Simulation summary

amorphous Ti75Si25 oxide | DFT (r2SCAN) (remark: a learned potential made the glass) | zero-frequency dielectric constant: 18.2
amorphous Ti$_{0.59}$Ta$_{0.36}$Hf$_{0.05}$O$_{2.18}$ | r²SCAN with HSE06's shift (remark: a learned potential made the glass) | calculated optical band gap (Tauc): 4.18 eV | real part of the refractive index at 633 nm: 2.301
amorphous Hf$_{0.6}$Y$_{0.16}$Zr$_{0.16}$Mg$_{0.08}$O$_{1.84}$ | r²SCAN+rVV10 (remark: a learned potential made the glass) | ρ: 7.881 g/cm³ | elastic modulus (E): 137 GPa | mean coordination of the cations: 6.32 | mean bond length: 2.140 Å | formation energy: -3.70 eV/atom
amorphous Si52Sr30Y18 oxide | DFT (r2SCAN) (remark: a learned potential made the glass) | formation energy: -3.234 eV/atom
amorphous Zn$_{0.58}$Ge$_{0.19}$In$_{0.13}$Ga$_{0.1}$O$_{1.3}$ | DFT (r2SCAN) (remark: a learned potential made the glass) | zero-frequency dielectric constant: 13.8
amorphous Mg$_{0.5}$Al$_{0.28}$Ta$_{0.13}$Si$_{0.09}$O$_{1.42}$ | DFT (r2SCAN) (remark: a learned potential made the glass) | formation energy: -2.977 eV/atom
a-Si₀.₅₅₇C₀.₄₄₃:H (30 at.% H, density 1.987 g/cm³) | r²SCAN+rVV10 (remark: a learned potential made the glass) | elastic modulus (E): 106 GPa | mean bond length: 1.916 Å | formation energy: 0.0780 eV/atom | P: -2.7 GPa
amorphous HfAlMgON (29.9 at.% Hf, 3.7 at.% Al, 2.9 at.% Mg, 54 at.% O and 9.5 at.% N) | r²SCAN+rVV10 (remark: a learned potential made the glass) | ρ: 8.901 g/cm³ | elastic modulus (E): 154 GPa | mean coordination of the cations: 6.04 | mean bond length: 2.097 Å | formation energy: -3.31 eV/atom
amorphous S$_{0.58}$As$_{0.31}$Ag$_{0.11}$ | r²SCAN+rVV10 (remark: a learned potential made the glass) | ρ: 3.723 g/cm³ | elastic modulus (E): 23.5 GPa | mean coordination number: 2.80 | mean bond length: 2.371 Å | formation energy: -0.0551 eV/atom
amorphous Sn$_{0.44}$In$_{0.36}$W$_{0.2}$O$_{2.02}$ | r²SCAN+rVV10 (remark: a learned potential made the glass) | ρ: 6.718 g/cm³ | elastic modulus (E): 98.5 GPa | mean coordination of the cations: 5.65 | mean bond length: 2.053 Å | formation energy: -1.89 eV/atom
amorphous Si64Al31B5 oxynitride with 58% N | r²SCAN with HSE06's shift (remark: a learned potential made the glass) | calculated optical band gap (Tauc): 4.83 eV | real part of the refractive index at 633 nm: 1.843
amorphous Sn45Ga30Si16In9 oxide | r²SCAN+rVV10 (remark: a learned potential made the glass) | ρ: 5.515 g/cm³ | elastic modulus (E): 106 GPa | mean coordination of the cations: 5.17 | mean bond length: 1.973 Å | formation energy: -2.00 eV/atom
amorphous Te$_{0.67}$Se$_{0.19}$In$_{0.14}$ | r²SCAN with HSE06's shift (remark: a learned potential made the glass) | real part of the refractive index at 1550 nm: 4.274
amorphous In$_{0.51}$Si$_{0.27}$Ge$_{0.22}$O$_{1.75}$ | r²SCAN+rVV10 (remark: a learned potential made the glass) | ρ: 5.080 g/cm³ | elastic modulus (E): 87.7 GPa | mean coordination of the cations: 4.90 | mean bond length: 1.967 Å | formation energy: -2.12 eV/atom
amorphous Sn$_{0.51}$In$_{0.41}$W$_{0.08}$O$_{1.88}$ | r²SCAN with HSE06's shift (remark: a learned potential made the glass) | calculated optical band gap (Tauc): 2.77 eV | real part of the refractive index at 633 nm: 2.084
amorphous Ge$_{0.45}$Te$_{0.39}$Se$_{0.16}$ | DFT (r2SCAN) (remark: a learned potential made the glass) | zero-frequency dielectric constant: 23.8
amorphous S$_{0.56}$Sb$_{0.26}$Ge$_{0.18}$ | r²SCAN with HSE06's shift (remark: a learned potential made the glass; this method failed a lab check: Tauc gap, between like materials) | calculated optical band gap (Tauc): 1.43 eV
amorphous La46Hf21Y18Si15 oxide | r²SCAN+rVV10 (remark: a learned potential made the glass) | ρ: 6.199 g/cm³ | elastic modulus (E): 94.5 GPa | mean coordination of the cations: 6.22 | mean bond length: 2.293 Å | formation energy: -3.67 eV/atom
amorphous C38N27Si21H14 at 2.864 g/cm³ | r²SCAN+rVV10 (remark: a learned potential made the glass) | elastic modulus (E): 271 GPa | mean coordination number: 3.41 | mean bond length: 1.633 Å | formation energy: -0.257 eV/atom | P: 9.7 GPa
amorphous zinc tin oxide (Sn/(Zn+Sn) = 0.46) | r²SCAN with HSE06's shift (remark: a learned potential made the glass) | real part of the refractive index at 633 nm: 2.074
amorphous Al$_{0.66}$Si$_{0.21}$Ti$_{0.13}$O$_{1.67}$ | DFT (r2SCAN) (remark: a learned potential made the glass) | zero-frequency dielectric constant: 8.63
amorphous Se$_{0.79}$Ge$_{0.21}$ | r²SCAN+rVV10 (remark: a learned potential made the glass) | ρ: 4.176 g/cm³ | elastic modulus (E): 13.7 GPa | mean coordination number: 2.42 | mean bond length: 2.375 Å | formation energy: -0.104 eV/atom
amorphous Si$_{0.55}$B$_{0.45}$O$_{1.78}$ | DFT (r2SCAN) (remark: a learned potential made the glass) | zero-frequency dielectric constant: 3.78
amorphous Al$_{0.66}$Y$_{0.23}$Si$_{0.11}$O$_{1.55}$ | a learned potential | ρ: 3.465 g/cm³ | atom density: 80.50 atoms/nm³ | average cation CN: 4.844